At the r2SCAN level, tetragonal BeMgSe2 (space group No. 122) shows an electron effective mass m* of 0.38 m_0.
According to PBEsol, rhombohedral ordered Mg0.2Zn0.8Se0.6Te0.4 (space group No. 160) has an electron effective mass m* of 0.11 m_0.
At the LDA level, monoclinic Ba2CN2BrI (space group No. 8) shows an electron effective mass m* of 0.42 m_0.
According to LDA, rhombohedral CaMg2P2O8 (space group No. 148) has an electron effective mass m* of 0.44 m_0.